We ran r2SCAN+rVV10 on RuCp2 adsorbed on hydroxylated anatase TiO2(001), with 4.7 terminal OH per nm² (coverage 0.78 per nm², intact) (remark: the real surface's reconstruction is left out) and found that its slab deformation energy is 0.06 eV, its molecular deformation energy on adsorption is 0.03 eV, its adsorbate-surface interaction energy relative to the deformed fragments is -0.87 eV and its nonlocal dispersion contribution to the adsorption energy is -0.39 eV.
When GaMe3 adsorbed on Ir(111), with a quarter layer of O in fcc hollows (2×2) (coverage 0.98 per nm², intact) is calculated with r2SCAN+rVV10 (remark: at best metastable, as a reacted form is lower in r2SCAN+rVV10), the slab deformation energy is 0.02 eV, the molecular deformation energy on adsorption is 0.20 eV, the adsorbate-surface interaction energy relative to the deformed fragments is -1.19 eV and the nonlocal dispersion contribution to the adsorption energy is -0.61 eV.
When RuO₄ adsorbate on a clean TiSi₂(001) substrate (C54 phase) (coverage 0.64 per nm², intact) is calculated with r2SCAN+rVV10 (remark: partly dissociated, with a bond stretched by over 18%; the thin slab distorts; the surface is metastable, as it has a lower form; at best metastable, as a reacted form is lower in r2SCAN+rVV10; a bond of the surface opens), the slab deformation energy is 1.83 eV, the molecular deformation energy on adsorption is 10.76 eV, the adsorbate-surface interaction energy relative to the deformed fragments is -23.09 eV, the nonlocal dispersion contribution to the adsorption energy is -0.44 eV, the ΔZPE_ads is 0.01 eV and the harmonic wavenumber of the highest-frequency adsorbate mode is 802 1/cm.
When atomic Cl adsorbed on fluorinated α-Al2O3(1-102), with 8.2 terminal F and 8.2 bridging F per nm² (coverage 0.82 per nm²) is calculated with r2SCAN+rVV10 (remark: the surface is metastable, as it has a lower form; a bond of the surface opens), the slab deformation energy is 0.85 eV, the adsorbate-surface interaction energy relative to the deformed fragments is -1.70 eV, the nonlocal dispersion contribution to the adsorption energy is -0.11 eV, the ΔZPE_ads is 0.03 eV and the harmonic wavenumber of the highest-frequency adsorbate mode is 206 1/cm.
We ran r2SCAN+rVV10 on adsorbed C₂H₄ on alpha-cristobalite SiO₂(101), 4.9 single SiOH/nm² (coverage 0.61 per nm², intact) and found that its slab deformation energy is 0.06 eV, its molecular deformation energy on adsorption is 0.00 eV, its adsorbate-surface interaction energy relative to the deformed fragments is -0.40 eV, its nonlocal dispersion contribution to the adsorption energy is -0.14 eV, its ΔZPE_ads is 0.04 eV and its harmonic wavenumber of the highest-frequency adsorbate mode is 3220 1/cm.
When Sb(NMe2)3 adsorbed on bare Cu(111) (coverage 1.14 per nm², intact) is calculated with r2SCAN+rVV10, the slab deformation energy is 0.22 eV, the molecular deformation energy on adsorption is 3.01 eV, the adsorbate-surface interaction energy relative to the deformed fragments is -5.21 eV and the nonlocal dispersion contribution to the adsorption energy is -1.02 eV.
When a substrate-free MoS₂ monolayer with sulfur vacancies on 1/16 of its top-face S sites and adsorbed SiH₂Cl₂ (coverage 0.72 per nm², intact) is calculated with r2SCAN+rVV10, the slab deformation energy is 0.00 eV, the molecular deformation energy on adsorption is 0.00 eV, the adsorbate-surface interaction energy relative to the deformed fragments is -0.37 eV, the nonlocal dispersion contribution to the adsorption energy is -0.27 eV, the ΔZPE_ads is 0.01 eV and the harmonic wavenumber of the highest-frequency adsorbate mode is 2277 1/cm.
We ran r2SCAN+rVV10 on SiCl4 adsorbed on bare Ge(100), with buckled dimers (p(2×2)) (coverage 0.78 per nm², intact) (remark: at best metastable, as a reacted form is lower in r2SCAN+rVV10) and found that its slab deformation energy is 0.01 eV, its molecular deformation energy on adsorption is 0.00 eV, its adsorbate-surface interaction energy relative to the deformed fragments is -0.45 eV, its nonlocal dispersion contribution to the adsorption energy is -0.32 eV, its ΔZPE_ads is 0.01 eV and its harmonic wavenumber of the highest-frequency adsorbate mode is 618 1/cm.
When Ti(OiPr)4 adsorbed on amorphous Si3N4 with 4.3 NH2 and 4.3 NH per nm² (coverage 0.43 per nm², intact) is calculated with r2SCAN+rVV10 (remark: partly dissociated, with a bond stretched by over 18%; one small patch, and a learned potential made the glass; the surface is metastable, as it has a lower form; a bond of the surface opens), the slab deformation energy is 2.66 eV, the molecular deformation energy on adsorption is 1.84 eV, the adsorbate-surface interaction energy relative to the deformed fragments is -6.19 eV and the nonlocal dispersion contribution to the adsorption energy is -0.92 eV.
When phenol adsorbed on Si(100)-(2×1), with one Cl on each dimer atom (coverage 0.85 per nm², intact) is calculated with r2SCAN+rVV10, the slab deformation energy is 0.00 eV, the molecular deformation energy on adsorption is 0.00 eV, the adsorbate-surface interaction energy relative to the deformed fragments is -0.35 eV and the nonlocal dispersion contribution to the adsorption energy is -0.23 eV.
When WF₆ on the bare AlN(101̄0) surface (coverage 1.08 per nm², intact) is calculated with r2SCAN+rVV10 (remark: partly dissociated, with a bond stretched by over 18%; at best metastable, as a reacted form is lower in r2SCAN+rVV10), the slab deformation energy is 2.45 eV, the molecular deformation energy on adsorption is 5.68 eV, the adsorbate-surface interaction energy relative to the deformed fragments is -12.17 eV and the nonlocal dispersion contribution to the adsorption energy is -0.44 eV.
When AlMe2(OiPr) adsorbed on a free monolayer of h-BN (coverage 0.74 per nm², intact) is calculated with r2SCAN+rVV10, the slab deformation energy is 1.33 eV, the molecular deformation energy on adsorption is 0.59 eV, the adsorbate-surface interaction energy relative to the deformed fragments is -2.59 eV and the nonlocal dispersion contribution to the adsorption energy is -0.45 eV.
We ran r2SCAN+rVV10 on BF₃ on the clean bixbyite Y₂O₃(111) surface (coverage 0.52 per nm², intact) and found that its slab deformation energy is 0.53 eV, its molecular deformation energy on adsorption is 2.55 eV, its adsorbate-surface interaction energy relative to the deformed fragments is -6.02 eV, its nonlocal dispersion contribution to the adsorption energy is -0.19 eV, its ΔZPE_ads is 0.02 eV and its harmonic wavenumber of the highest-frequency adsorbate mode is 1237 1/cm.
We ran r2SCAN+rVV10 on NbCl5 adsorbed on fluorinated monoclinic HfO2(-111), with 18.3 F per nm² (coverage 0.76 per nm², intact) (remark: partly dissociated, with a bond stretched by over 18%; the surface is metastable, as it has a lower form; a bond of the surface opens) and found that its slab deformation energy is 2.18 eV, its molecular deformation energy on adsorption is 1.48 eV, its adsorbate-surface interaction energy relative to the deformed fragments is -4.82 eV, its nonlocal dispersion contribution to the adsorption energy is -0.40 eV, its ΔZPE_ads is 0.03 eV and its harmonic wavenumber of the highest-frequency adsorbate mode is 440 1/cm.
When adsorbed Si₂H₆ on clean CoSi₂(111) with a Si–Co–Si triple layer as the outermost layer (coverage 0.91 per nm², intact) is calculated with r2SCAN+rVV10 (remark: at best metastable, as a reacted form is lower in r2SCAN+rVV10), the slab deformation energy is 0.00 eV, the molecular deformation energy on adsorption is 0.01 eV, the adsorbate-surface interaction energy relative to the deformed fragments is -0.33 eV and the nonlocal dispersion contribution to the adsorption energy is -0.24 eV.
When BH₃ on the bare (010) surface of orthorhombic NiSi (Pnma, b the shortest lattice parameter) (coverage 0.89 per nm², intact) is calculated with r2SCAN+rVV10 (remark: the thin slab distorts; the surface is metastable, as it has a lower form), the slab deformation energy is 0.14 eV, the molecular deformation energy on adsorption is 1.28 eV, the adsorbate-surface interaction energy relative to the deformed fragments is -3.47 eV, the nonlocal dispersion contribution to the adsorption energy is -0.16 eV, the ΔZPE_ads is 0.07 eV and the harmonic wavenumber of the highest-frequency adsorbate mode is 2597 1/cm.